Calculated properties

According to r2SCAN+SOC, MoW<sub>2</sub>Zr<sub>2</sub>Ta in Amm2, orthorhombic has a density of states within about 0.2 eV of the Fermi energy of 0.990 states/eV per atom.
According to PET-OMat-S (machine-learned potential), ZnSc<sub>2</sub>Hf<sub>3</sub> in P4/mmm, tetragonal (remark: without LO-TO splitting) has a highest optical phonon frequency at Γ of 178 cm-1.